compound; symmetry; method; result
WZrC2; P3m1; DFT (PBEsol); "density 9.194 g/cm³; mean distance to the nearest neighbour 2.088 Å; lattice constant a 3.612 Å; lattice constant c 19.12 Å; mean distance from the Zr site to its 4 nearest neighbours 2.162 Å"
KScZr2O6; Amm2; r2SCAN meta-GGA; "density 4.263 g/cm³; mean distance to the nearest neighbour 2.095 Å; lattice constant a 8.225 Å; lattice constant b 5.716 Å; lattice constant c 6.007 Å; mean distance from the Zr site to its 6 nearest neighbours 2.098 Å"
Ru1 Se3 Sr1; Imma, orthorhombic; DFT (PBEsol); "density 6.479 g/cm³; mean distance to the nearest neighbour 2.614 Å; lattice constant a 5.801 Å; lattice constant b 9.559 Å; lattice constant c 7.869 Å; mean distance from the Se site to its 2 nearest neighbours 2.525 Å"
Au2AgSn3; P-3m1; DFT (PBEsol); "density 10.55 g/cm³; mean distance to the nearest neighbour 2.801 Å; lattice constant a 4.333 Å; lattice constant c 16.61 Å; mean distance from the Ag site to its 8 nearest neighbours 2.856 Å"
Zr6HfGeO16; C2; DFT (PBE); "density 6.398 g/cm³; mean distance to the nearest neighbour 1.999 Å; lattice constant a 11.79 Å; lattice constant b 5.092 Å; lattice constant c 10.17 Å; β of the conventional cell 116.2 °"
TaNb3N4; P-6m2; r2SCAN meta-GGA; "density 9.864 g/cm³; mean distance to the nearest neighbour 2.220 Å"
NaTiO2; R3m; r2SCAN meta-GGA; "density 4.037 g/cm³; mean distance to the nearest neighbour 2.128 Å; lattice constant a 2.953 Å; lattice constant c 16.80 Å; mean distance from the Na site to its 6 nearest neighbours 2.367 Å"
C2 In2 Sr3 Zr3; P-4m2, tetragonal; r2SCAN meta-GGA; "density 5.494 g/cm³; mean distance to the nearest neighbour 2.595 Å; lattice constant a 4.877 Å; lattice constant c 10.04 Å; mean distance from the Zr site to its 2 nearest neighbours 2.355 Å"